When Ag substituting for Au (3-fold site) in Y3Au4Si4 (Immm) (12.5% Ag) is calculated with DFT (PBEsol), the density of electronic states g(E) within roughly 0.4 eV on either side of the Fermi level is 0.386 states/eV per atom. When neutral antisite Hf on the Ag sublattice in tetragonal HfRh2Ag (P4/mmm) (supercell of 32 atoms) is calculated with DFT-LDA (remark: doubtful), the density of electronic states g(E) within roughly 0.4 eV on either side of the Fermi level is 0.474 states/eV per atom.